Simulation summary

Formula & Case & Theory & Remark & Lattice thermal conductivity at 300 K (free paths limited by boundaries to 20 nm) [W/(m K)] & Lattice thermal conductivity at 300 K (free paths limited by boundaries to 100 nm) [W/(m K)] & Lattice thermal conductivity at 300 K (free paths limited by boundaries to 1000 nm) [W/(m K)] \\
\hline
3C-SiC & lead incorporated on the silicon sublattice (PbSi), charge q = 0, n_def = 1×10²⁰ cm⁻³ & r²SCAN + T-matrix and Boltzmann transport & this method missed its lab check & 31.3 & 70.3 & 108 \\